First-principles data

## Se6TaTe2W3 (Pm)
DFT-PBE results
remark: doubtful: it includes the strain energy of another functional's geometry
formation energy: -0.44 eV/atom

## IrRuSi4 (R-3m)
DFT-PBEsol results
formation energy: -0.42 eV/atom

## AlGaIn3N2Sb3 (Cm)
DFT (r2SCAN) results
remark: doubtful: it includes the strain energy of another functional's geometry
formation energy: -0.08 eV/atom

## NbSnTe4 (P3m1)
DFT (LDA) results
remark: doubtful: it includes the strain energy of another functional's geometry
formation energy: -0.15 eV/atom

## half-Heusler BiCoZr
DFT-PBE results
remark: doubtful
formation energy: -0.41 eV/atom

## ordered Sc0.75In0.25N (C2/m)
LAK results
remark: doubtful: it includes the strain energy of another functional's geometry
formation energy: -1.53 eV/atom

## NbReS2Se2 (P3m1)
PBE+D3(BJ) results
formation energy: -0.65 eV/atom

## Mg2CdSn2S5 (I4/mmm)
PET-OMat-S (machine-learned potential) results
formation energy: -0.78 eV/atom

## K5Cd2As3 (I4/mmm)
DFT (r2SCAN) results
formation energy: -0.38 eV/atom

## ordered Ta0.5Nb0.5P (P-6m2)
PET-OMat-S (machine-learned potential) results
remark: doubtful: it relaxed to a cell whose proportions differ from the given one's by over 8%
formation energy: -0.67 eV/atom

## AgNaBr2 (R-3m)
PET-MAD-S 1.6 (machine-learned potential) results
formation energy: -1.22 eV/atom

## C6Hf2Si3Ta (P3m1)
DFT-PBEsol results
formation energy: -0.07 eV/atom